With PBE0-1/3, we obtain for HfVSn₃S₁₀ (P3m1) a maximum site-projected spin moment of 1.201 μ_B. With v2-sregTM, we obtain for Rb₂UBr₆ (Fm3̄m) (+4.5% (001) biaxial strain) a maximum site-projected spin moment of 2.096 μ_B. With WC, we obtain for SrCoPdO₆ (P3̄1m) (+2% axial strain in the [0001] direction) a maximum site-projected spin moment of 1.160 μ_B. Calculations on Ag₂NiGeSe₄ (I4̄) (antiferromagnetic order between adjacent (001) planes) with HISS yield a maximum site-projected spin moment of 1.610 μ_B and an energy with respect to the ferromagnetically initialized state of -1.02 meV per Ni atom. Calculations on CaFeOTe (P2₁/m) (-2% (001) biaxial strain) with DFT-r2SCAN yield a maximum site-projected spin moment of 3.401 μ_B, an energy relative to the unstrained structure of 7.539 meV atom⁻¹ and a mean in-plane normal stress in the tension-positive convention of -2.966 GPa. With MS1, we obtain for CoNi₅Cu₄ (P4/mmm) (-2.4% axial strain in the [100] direction) a maximum site-projected spin moment of 1.899 μ_B. With PBEsol+SOC, we obtain for SrCrO₂ (P4/mmm) (+2% (100) biaxial strain) a maximum site-projected spin moment of 3.069 μ_B and a maximum absolute local orbital moment of 0.035 μ_B. With DFT-HSE06, we obtain for Ba₂WCuO₆ (I4/mmm) a maximum site-projected spin moment of 0.774 μ_B.